First-principles data

r²SCAN+rVV10 gives a lone copper adatom at a close-packed step on Cu(100) whose edge has indium in every second site (remark: this method missed its lab check on metal adatoms; the adatom is metastable, as it's lower once it enters or rearranges the surface; the added element's arrangement is assumed) an adsorption energy at the base of the step, with respect to an isolated atom (negative means binding) of -3.909 eV.